DFT results

1. C dangling bond (backed by three Si, a C adatom over a second-layer C) near the interface of nitrided SiO2 on the polar faces of 4H-SiC, 0.4 Å into the amorphous SiO2 from interface 1, the Si face, (0001), of 4H-SiC against nitrided SiO2: HISS (remark: one site in one model; shallow levels aren't counted) q(EF = E_VBM), 4H-SiC 1 e, equilibrium defect charge with EF aligned to the bottom of the conduction band of 4H-SiC 0.00 e